## TiN(111), with a full layer of NH in the places of the next N, reaction N-H* + MgCp2 → N-Mg(C5H5)* + CpH (first ligand exchange), A = 0.93 nm² per surface cell
r²SCAN+rVV10 results
length of the new Mg-N bond in the product: 2.07 Å